Simulation summary

1. monoclinic HfSi2N4 (Cc), -3.6% uniaxial strain along [100]: DFT-PBE lattice constant a 6.044 Å, lattice constant b 9.761 Å, lattice constant c 5.732 Å, density 6.443 g/cm³, mean distance to the nearest neighbour 1.758 Å, shortest distance from Si to its first shell of neighbours 1.665 Å